At the PET-MAD-S 1.6 (machine-learned potential) level, Sr2ZnH6 (I4/mmm) shows a shear modulus (Hill average) of 26.80 GPa, a Young's modulus (Hill average) of 65.95 GPa, an elastic constant C11 of 85.68 GPa, an elastic constant C12 of 5.90 GPa, an elastic constant C13 of 32.07 GPa and an elastic constant C33 of 55.59 GPa.
According to SevenNet-0 (machine-learned potential), Sr₂Ca₂Sb₂Se (#139) has a shear modulus (Hill average) of 9.19 GPa, a Young's modulus (Hill average) of 25.09 GPa, an elastic constant C11 of 67.58 GPa, an elastic constant C12 of 12.20 GPa, an elastic constant C13 of 11.54 GPa and an elastic constant C33 of 73.13 GPa.
According to PET-OMat-S (machine-learned potential), MoBO₄ (#82) (remark: doubtful: it relaxed to a cell whose proportions differ from the given one's by over 8%) has a shear modulus (Hill average) of 11.48 GPa, a Young's modulus (Hill average) of 28.51 GPa, an elastic constant C11 of 44.24 GPa, an elastic constant C12 of -9.12 GPa, an elastic constant C13 of 18.16 GPa and an elastic constant C33 of 30.71 GPa.
According to PET-OMAD-S (machine-learned potential), BaMg₂Au₂ (#139) has a shear modulus (Hill average) of 17.77 GPa, a Young's modulus (Hill average) of 47.53 GPa, an elastic constant C11 of 65.49 GPa, an elastic constant C12 of 38.74 GPa, an elastic constant C13 of 38.71 GPa and an elastic constant C33 of 76.76 GPa.
According to PET-OMat-S (machine-learned potential), Rb₂SnCl₄ (#12) (remark: doubtful: it relaxed to a cell whose proportions differ from the given one's by over 8%) has a shear modulus (Hill average) of 5.23 GPa, a Young's modulus (Hill average) of 13.43 GPa, a Poisson's ratio (Hill average) of 0.283, a longitudinal speed of sound in a polycrystal of 2.407 km/s, a transverse speed of sound in a polycrystal of 1.323 km/s and an elastic Debye temperature of 135.2 K.
According to MACE-MPA-0 (machine-learned potential), Zr3TiO (Pm-3m) has a shear modulus (Hill average) of 45.65 GPa, a Young's modulus (Hill average) of 122.0 GPa, an elastic constant C11 of 166.3 GPa, an elastic constant C12 of 102.6 GPa, an elastic constant C44 of 58.08 GPa and a Poisson's ratio (Hill average) of 0.336.
According to MACE-MPA-0 (machine-learned potential), TiPdSi (#62) has a shear modulus (Hill average) of 78.00 GPa, a Young's modulus (Hill average) of 201.6 GPa, a Poisson's ratio (Hill average) of 0.292, a longitudinal speed of sound in a polycrystal of 6.260 km/s, a transverse speed of sound in a polycrystal of 3.391 km/s and an elastic Debye temperature of 458.0 K.
According to MACE-MPA-0 (machine-learned potential), FeCoAl (#194) has a shear modulus (Hill average) of 51.99 GPa, a Young's modulus (Hill average) of 142.0 GPa, an elastic constant C11 of 331.2 GPa, an elastic constant C12 of 154.8 GPa, an elastic constant C13 of 78.84 GPa and an elastic constant C33 of 310.2 GPa.
According to r²SCAN, HgInPS (#160) has a shear modulus (Hill average) of 25.38 GPa, a Young's modulus (Hill average) of 67.02 GPa, an elastic constant C11 of 99.38 GPa, an elastic constant C12 of 41.90 GPa and an elastic constant C13 of 40.43 GPa.
According to SG4, Ir₇Hg (#225) has a shear modulus (Hill average) of 168.2 GPa, a Young's modulus (Hill average) of 433.7 GPa, an elastic constant C11 of 507.1 GPa, an elastic constant C12 of 261.6 GPa, an elastic constant C44 of 207.6 GPa and a Poisson's ratio (Hill average) of 0.289.
At the MACE-MPA-0 (machine-learned potential) level, MnRuRhGe (#216) shows a shear modulus (Hill average) of 85.74 GPa, a Young's modulus (Hill average) of 229.2 GPa, an elastic constant C11 of 310.2 GPa, an elastic constant C12 of 195.1 GPa, an elastic constant C44 of 112.0 GPa and a Poisson's ratio (Hill average) of 0.336.
At the MACE-MPA-0 (machine-learned potential) level, CdHgZn₂Te₂Se₂ (#1) shows a shear modulus (Hill average) of 17.19 GPa, a Young's modulus (Hill average) of 45.43 GPa, a Poisson's ratio (Hill average) of 0.322, a longitudinal speed of sound in a polycrystal of 3.311 km/s, a transverse speed of sound in a polycrystal of 1.698 km/s and an elastic Debye temperature of 182.6 K.
At the PET-OMat-S (machine-learned potential) level, Pu₃Ge (#99) (remark: doubtful) shows a shear modulus (Hill average) of 38.89 GPa, a Young's modulus (Hill average) of 86.34 GPa, an elastic constant C11 of 62.51 GPa, an elastic constant C12 of 24.15 GPa, an elastic constant C13 of 24.22 GPa and an elastic constant C33 of 62.01 GPa.
According to PET-OMat-S (machine-learned potential), Li₄CoN₂ (#71) has a shear modulus (Hill average) of 28.51 GPa, a Young's modulus (Hill average) of 71.77 GPa, a Poisson's ratio (Hill average) of 0.259, a longitudinal speed of sound in a polycrystal of 6.236 km/s, a transverse speed of sound in a polycrystal of 3.557 km/s and an elastic Debye temperature of 513.0 K.
According to SevenNet-l3i5 (machine-learned potential), BaCuO₆I (#162) has a shear modulus (Hill average) of 16.36 GPa, a Young's modulus (Hill average) of 45.08 GPa, a highest zone-centre vibration of the computed cell of 520.7 cm⁻¹, an energy relative to the P312 order of 345.9 meV/atom, a Poisson's ratio (Hill average) of 0.378 and a longitudinal speed of sound in a polycrystal of 4.121 km/s.
According to PET-MAD-S 1.6 (machine-learned potential), TlGaTe₂ (#140) has a shear modulus (Hill average) of 12.38 GPa, a Young's modulus (Hill average) of 31.60 GPa, an elastic constant C11 of 35.74 GPa, an elastic constant C12 of 15.86 GPa, an elastic constant C13 of 13.15 GPa and an elastic constant C33 of 60.38 GPa.
According to MACE-MPA-0 (machine-learned potential), ZrCo₂As₂ (#164) has a shear modulus (Hill average) of 54.19 GPa, a Young's modulus (Hill average) of 143.4 GPa, an elastic constant C11 of 218.9 GPa, an elastic constant C12 of 114.6 GPa, an elastic constant C13 of 91.01 GPa and an elastic constant C33 of 193.8 GPa.
According to SevenNet-0 (machine-learned potential), ordered Hg₀.₄Mg₀.₆Se (#160) has a shear modulus (Hill average) of 14.63 GPa, a Young's modulus (Hill average) of 39.59 GPa, an elastic constant C11 of 69.21 GPa, an elastic constant C12 of 34.46 GPa, an elastic constant C13 of 30.95 GPa and an elastic constant C33 of 72.52 GPa.
At the r²SCAN level, Si₂₄H₅₆BiI₉N₄ (#2) shows a shear modulus (Hill average) of 1.60 GPa, a Young's modulus (Hill average) of 4.12 GPa, a Poisson's ratio (Hill average) of 0.291, a longitudinal speed of sound in a polycrystal of 1.696 km/s and a transverse speed of sound in a polycrystal of 0.921 km/s.
At the PET-OMat-S (machine-learned potential) level, TaCoSi (#63) shows a shear modulus (Hill average) of 128.7 GPa, a Young's modulus (Hill average) of 324.8 GPa, an energy relative to the Pnma structure of 67.69 meV/atom, a Poisson's ratio (Hill average) of 0.262, a longitudinal speed of sound in a polycrystal of 5.989 km/s and a transverse speed of sound in a polycrystal of 3.401 km/s.
At the SevenNet-0 (machine-learned potential) level, Li₃TaSSe₃ (#160) shows a shear modulus (Hill average) of 7.62 GPa, a Young's modulus (Hill average) of 19.10 GPa, an elastic constant C11 of 24.29 GPa, an elastic constant C12 of 7.40 GPa, an elastic constant C13 of 9.09 GPa and an elastic constant C33 of 17.09 GPa.
According to PET-OMat-S (machine-learned potential), Co₆TaSi₄ (#187) has a shear modulus (Hill average) of 109.4 GPa, a Young's modulus (Hill average) of 281.0 GPa, an elastic constant C11 of 342.9 GPa, an elastic constant C12 of 150.0 GPa, an elastic constant C13 of 151.1 GPa and an elastic constant C33 of 363.5 GPa.
According to PET-OMat-S (machine-learned potential), NiAs-type PtSb (P63/mmc) has a shear modulus (Hill average) of 23.76 GPa, a Young's modulus (Hill average) of 66.82 GPa, an elastic constant C11 of 149.9 GPa, an elastic constant C12 of 96.37 GPa, an elastic constant C13 of 100.4 GPa and an elastic constant C33 of 173.2 GPa.
At the MACE-MPA-0 (machine-learned potential) level, TiCuAl₂ (#123) (remark: doubtful: it relaxed to a cell whose proportions differ from the given one's by over 8%) shows a shear modulus (Hill average) of 62.19 GPa, a Young's modulus (Hill average) of 160.4 GPa, an elastic constant C11 of 207.1 GPa, an elastic constant C12 of 61.93 GPa, an elastic constant C13 of 107.6 GPa and an elastic constant C33 of 174.3 GPa.